Computed values

[r2SCAN] cubic Sc2O3 (Ia-3), vacancy of O, charge 0 (remark: such values missed their lab check): initial-state chemical shift of the O 1s binding energy with respect to the defect-free host, averaged over 4 atoms located 2.7 Å from the center of the defect = 0.06 eV, initial-state O 1s BE shift vs. pristine bulk (one atom, 2.8 Å from defect center) = 0.05 eV, initial-state chemical shift of the O 1s binding energy with respect to the defect-free host, averaged over 4 atoms located 3.2 Å from the center of the defect = 0.00 eV, initial-state O 1s BE shift vs. pristine bulk (one atom, 3.4 Å from defect center) = -0.02 eV, initial-state O 1s BE shift vs. pristine bulk (one atom, 3.5 Å from defect center) = -0.01 eV, initial-state O 1s BE shift vs. pristine bulk (one atom, 3.6 Å from defect center) = -0.01 eV
[PBE0-D3(BJ)//ωB97X-D3(BJ)] CCl2⁻ formation by electron attachment to gas-phase CCl2Br with loss of a neutral bromine atom (remark: not checked against measurements): 0 K thermochemical threshold energy = 0.78 eV
[r²SCAN+rVV10] P42/nmc-phase HfO2 whose cation sites are 6.25% Al and whose O sites are 1.56% vacant, the vacancies compensating the dopant, clamped to the polar phase's (111) plane at +2% biaxial strain, in its own lowest orientation, one quasi-random Hf30Al2O63 cell (remark: the tetragonal cell is distorted, and is tetragonal only on average): mean Born effective charge on Al atoms = 3.08 e, mean Born effective charge on Hf atoms = 5.16 e, mean Born effective charge on O atoms = -2.55 e
[HSE06 on r²SCAN geometries] single Mo impurity atom in fluorosilicate glass (FSG) (SiOF) with 7% F, charge +1, mean over cells (remark: not checked against measurements; the glass is a bond-switching model): overall barrier to travel 10 Å from the most stable position = 0.60 eV
[PBE0-D3(BJ)//ωB97X-D3(BJ)] the gas-phase addition MoO2Br2 + SiH4 → Mo(SiH3O)(OH)Br2 (remark: not checked against measurements): ΔH‡ (298 K, singlet path, vs. separated reactants) = 152.7 kJ/mol
[r²SCAN with semicore states] amorphous InGaZnO_x (In/Ga/Zn molar ratio 4/2/3), 16 Ga atoms, defect-free, quenched sample 2 (remark: such values missed their lab check; a learned potential made the glass): average absolute nuclear quadrupole coupling constant C_Q of ⁷¹Ga across all sites = 16.7 MHz, mean gallium-71 quadrupolar coupling magnitude C_Q for the 12 atoms with 4 oxygen nearest neighbours = 16.2 MHz, mean gallium-71 quadrupolar coupling magnitude C_Q for the 4 atoms with 5 oxygen nearest neighbours = 18.0 MHz
[PBEsol] polar Pca2₁ phase of HfO2 with 6.25 cat.% Pb and compensating vacancies on 3.12% of O sites, stress-free, one quasi-random Hf30Pb2O62 cell, uniform polarization reversal through the tetragonal structure (remark: the same calculation in r2SCAN+rVV10 missed its lab check; the tetragonal structure is distorted; real films switch at far lower fields): intrinsic coercive field from max. dE/dP along the path, forward switching = 20.9 MV/cm, E_c (intrinsic, max. path slope, backward) = 14.7 MV/cm
[HSE06-D3(BJ)//r²SCAN+rVV10] α-phase Al2O3(0001) surface after hydroxylation, with an areal density of bridging OH of 15.3 nm⁻², reaction O-H* + (O)2AlMe* → (O)3Al* + CH4 (later ligand exchange; following O-H* + AlMe3 → O-AlMe2* + CH4 and then O-H* + O-AlMe2* → (O)2AlMe* + CH4; the grafted Al is bonded to one Al, two O and one OH of the surface), 1.37 nm² cell (remark: not checked against measurements): reaction energy including product desorption = 1.86 eV, ΔE_rxn (separated products, best site found) = 1.41 eV